{"compound": "Sr-Ir-Cu-Ga compound Sr2IrCu3Ga4", "space_group": "P-4m2, tetragonal", "method": "r²SCAN", "bare Drude plasma energy [eV]": 4.66, "minimum unscreened ħω_p over polarizations [eV]": 3.04, "lowest plasmon energy [eV]": 13.10, "localised surface plasmon Q factor (−ε_1/ε_2) for 633 nm light": 0.97, "total solar absorptance of an opaque surface [%]": 31, "luminous transmittance T_lum for a 10 nm thin film [%]": 35}